{"formula": "P63/mmc WSe2(0001)/P212121 KAs(010) junction", "xc": "r2SCAN+rVV10", "ideal work of separation [J/m2]": 0.226, "shortest interatomic distance across the interface [Å]": 3.20, "interface dipole barrier [eV]": 1.71}
{"formula": "P63/mmc Pm(0001)/P4/mmm Ca3BN3(110) junction", "xc": "r2SCAN+rVV10", "remark": "this method failed a lab check: work of separation", "ideal work of separation [J/m2]": 1.28}
{"formula": "Fm-3m Al(110)/Im-3m Na(110) junction, fit 3", "xc": "r2SCAN+rVV10", "ideal work of separation [J/m2]": 0.937, "shortest interatomic distance across the interface [Å]": 2.98, "interfacial contact potential [eV]": 1.21}
{"formula": "Cmcm YSi(010) on Cmcm La3TaO7(001)", "xc": "r2SCAN+rVV10", "remark": "this method failed a lab check: work of separation", "ideal work of separation [J/m2]": 1.81}
{"formula": "P4/mbm Nb3Si2(100)/Pm-3m K3OI(100) junction", "xc": "r2SCAN+rVV10", "remark": "this method failed a lab check: work of separation", "ideal work of separation [J/m2]": 1.97}
{"formula": "Fm-3m PrN(100)/P-3c1 Mg4Ta2O9(0001) junction", "xc": "r2SCAN+rVV10", "ideal work of separation [J/m2]": 1.24, "shortest interatomic distance across the interface [Å]": 2.04, "interface dipole barrier [eV]": 1.25}
{"formula": "P-4m2 HgCdTe2(001) [zincblende (100)]/R-3m AgInO2(01-12) junction", "xc": "r2SCAN+rVV10", "ideal work of separation [J/m2]": 0.561, "shortest interatomic distance across the interface [Å]": 2.41, "interface dipole barrier [eV]": -0.172}
{"formula": "P4/mbm RbAlF4(001) on P4/mmm TlAlF4(001)", "xc": "r2SCAN+rVV10", "ideal work of separation [J/m2]": 0.745, "shortest interatomic distance across the interface [Å]": 2.70, "interface dipole barrier [eV]": -1.51}
{"formula": "P4/nmm LaOBr(001)/P63/mmc YCuO2(11-20) junction", "xc": "r2SCAN+rVV10", "ideal work of separation [J/m2]": 0.357, "shortest interatomic distance across the interface [Å]": 3.02, "interface dipole barrier [eV]": -0.112}
{"formula": "P3121 Te(10-10)/Cmcm InVO4(011) junction, fit 2", "xc": "r2SCAN+rVV10", "ideal work of separation [J/m2]": 0.364, "shortest interatomic distance across the interface [Å]": 2.67, "interface dipole barrier [eV]": -1.48}
{"formula": "C2/c Bi2Se3O10(100)/F-43m BeS(100) junction", "xc": "r2SCAN+rVV10", "ideal work of separation [J/m2]": 0.811, "shortest interatomic distance across the interface [Å]": 1.54, "interface dipole barrier [eV]": 0.409}
{"formula": "Pnma SrH2(011)/Fm-3m SrS(100) junction", "xc": "r2SCAN+rVV10", "ideal work of separation [J/m2]": 0.617, "shortest interatomic distance across the interface [Å]": 2.46, "interface dipole barrier [eV]": 0.110}
{"formula": "Fm-3m MgO(100)/P-4m2 InGaAs2(001) [zincblende (100)] junction", "xc": "r2SCAN+rVV10", "ideal work of separation [J/m2]": 0.673, "shortest interatomic distance across the interface [Å]": 2.02, "interface dipole barrier [eV]": -1.85}
{"formula": "I4/mmm Ba2SnO4(001)/6H SiC(10-10) junction", "xc": "r2SCAN+rVV10", "ideal work of separation [J/m2]": 1.10, "shortest interatomic distance across the interface [Å]": 1.64, "interface dipole barrier [eV]": -3.45}
{"formula": "P42/mnm CoGa3(001) on Fm-3m TiN(100)", "xc": "r2SCAN+rVV10", "ideal work of separation [J/m2]": 1.79, "shortest interatomic distance across the interface [Å]": 2.04, "interfacial contact potential [eV]": 1.95}
{"formula": "Pa-3 RuSe2(100) on I4/mcm KN3(001)", "xc": "r2SCAN+rVV10", "ideal work of separation [J/m2]": 0.847, "shortest interatomic distance across the interface [Å]": 2.35, "interface dipole barrier [eV]": 0.373}